| Crystal | Symmetry | System | Functional | Magnetization M [Bohr magnetons per atom] |
|---|---|---|---|---|
| Gd2B3C2 | Cmmm, #65 | +0.75% uniaxial deformation along [001] | HSE06 | 2.06 |